Computed values

1. BaSnOTe [P4/nmm, tetragonal]: DFT-r2SCAN calculated band gap 1.43 eV
2. YbCdPb [P-62m, hexagonal]: DFT-r2SCAN calculated band gap 0.00 eV
3. RbPb4CuTe5 [I-4, tetragonal]: DFT-HSE06 calculated band gap 1.67 eV
4. Cs2Na3(CN2)2(N3) [P1]: DFT-r2SCAN calculated band gap 3.68 eV